Calculated properties

Task: estimate the r²SCAN result for W4Pd2C3 (tungsten palladium carbide) (space group P63/mmc).
Answer: E_form -0.10 eV atom⁻¹

Task: estimate the r²SCAN result for Sc3MgB4H (space group P3m1).
Answer: E_form -0.68 eV atom⁻¹

Q: What does r²SCAN give for W3Ru2SiC (space group Fd-3m)?
A: The E_form is -0.14 eV atom⁻¹.

Q: What does r²SCAN give for LaZr2Pt intermetallic (space group P42/n)?
A: The E_form is -0.49 eV atom⁻¹.

Task: estimate the r²SCAN result for Er3Ru2GaGe2 (erbium ruthenium gallium germanide) (space group Cmcm).
Answer: E_form -0.76 eV atom⁻¹

Q: What does r²SCAN give for Mg17Si12 (space group I-43m)?
A: The E_form is 0.14 eV atom⁻¹.

Q: What does r²SCAN give for Mg3Al2Ge3P8 (space group P-4)?
A: The E_form is -0.47 eV atom⁻¹.

Task: estimate the HSE result for KLiCuPO4 (space group P32).
Answer: E_form -1.99 eV atom⁻¹

Q: What does r²SCAN give for ZnSeO3 (space group Pbca)?
A: The E_form is -1.19 eV atom⁻¹.
Experimentally, ZnSeO3 (α) has a formation enthalpy of -636.8 kJ/mol (298 K, approximate, derived from dissolution enthalpy, acid solution calorimetry).

Task: estimate the r²SCAN+rVV10 result for K3VS4 (potassium vanadium sulfide) (space group Pnma).
Answer: E_form -1.40 eV atom⁻¹

Task: estimate the r²SCAN result for NaCoGa6 (space group P4/mmm).
Answer: E_form -0.12 eV atom⁻¹

Q: What does r²SCAN+rVV10 give for Mg2ScSbN4 (space group P2/c)?
A: The E_form is -0.99 eV atom⁻¹.

Task: estimate the r²SCAN result for Hf2ZrO6 (hafnium zirconium oxide) (space group P42/mnm).
Answer: E_form -3.73 eV atom⁻¹

Task: estimate the r²SCAN result for ZnW2N4 (zinc tungsten nitride) (space group Pmn21).
Answer: E_form -0.23 eV atom⁻¹

Task: estimate the r²SCAN result for CsAg2PaTe2S2 (space group C2/m).
Answer: E_form -1.07 eV atom⁻¹

Q: What does r²SCAN+rVV10 give for Cs2Rb11Ag2P5 (cesium rubidium silver phosphide) (space group P63/mmc)?
A: The E_form is -0.35 eV atom⁻¹.